Simulation summary

When Bi4Pb2ZnHg (I-4, tetragonal) (at the lattice parameters of HgZnSn2Bi4) is calculated with PBEsol, the average DOS within approximately ±0.2 eV of the Fermi level is 0.221 states/eV per atom. When Rh3MgIn2 (P-3m1) is calculated with PET-OMAD-S (machine-learned potential), the atomic volume is 16 Å^3/atom. We ran PET-OMAD-S (machine-learned potential) on CdAgPdHf (F-43m, cubic) and found that its atomic volume is 18 Å^3/atom. We ran PBEsol on KSeO4 (P-1, triclinic) and found that its shear modulus (VRH average) is 8.60 GPa, its aggregate Young's modulus Y (VRH) is 22.02 GPa, its largest normal-mode wavenumber at the simulation cell's Brillouin-zone center is 932.2 cm⁻¹, its isotropic Poisson ratio (VRH) is 0.280, its longitudinal sound speed in the polycrystalline material is 3.135 km/s and its aggregate shear-wave velocity VS is 1.733 km/s. When InSbTeO6 (P312, trigonal) is calculated with MACE-MPA-0 (machine-learned potential), the lowest Γ-point phonon frequency excluding acoustic modes (imaginary reported as negative) is 60.48 cm⁻¹. We ran r2SCAN on MoRuGe (P-6m2) and found that its product of resistivity and electron mean free path in the ab plane is 13.11 10⁻¹⁶ Ω m² and its (ρλ)_c is 16.17 10⁻¹⁶ Ω m². When SrSb2HfO6 (R3, rhombohedral) is calculated with HISS (remark: doubtful), the bulk modulus B is 63 GPa. When B33 HfNi (Cmcm) is calculated with PBEsol, the λep is 0.379 and the electron mean free path at room temperature is 5.789 nm. We ran PBEsol on Hg3S2Se (P-4m2, tetragonal) and found that its shear modulus (VRH average) is 15.15 GPa, its aggregate Young's modulus Y (VRH) is 41.76 GPa, its elastic constant C11 is 83.87 GPa, its elastic constant C12 is 36.41 GPa, its elastic constant C13 is 51.72 GPa and its elastic constant C33 is 67.27 GPa. We ran BLYP on CsPN2 (Fd-3m) (remark: doubtful: it includes the strain energy of another functional's geometry) and found that its formation energy per atom is -0.2 eV per atom. We ran r2SCAN on CdPbAgNaCl6 (R3, rhombohedral) and found that its largest normal-mode wavenumber at the simulation cell's Brillouin-zone center is 246.3 cm⁻¹ and its mixing energy relative to Na2PbCdCl6 and Ag2PbCdCl6 in the R3 structure is 0.416 meV atom⁻¹. We ran LDA on VMgN2 (R-3m, rhombohedral) and found that its calculated energy gap is 0.0 eV. We ran HSE06 on NbTl2RbSe4 (I-42m, tetragonal) and found that its calculated energy gap is 2.7 eV. When MoTaTi2C4 (P2/m, monoclinic) is calculated with PET-OMat-S (machine-learned potential), the bulk modulus B is 290 GPa. When SrCu2Ge2 (I4/mmm) is calculated with PBEsol, the (ρλ)_c is 9.923 10⁻¹⁶ Ω m². We ran PBEsol on CuCa2O3 (Immm, orthorhombic) (+2% equibiaxial strain in (100)) and found that its lowest Γ-point phonon frequency excluding acoustic modes (imaginary reported as negative) is 155.3 cm⁻¹.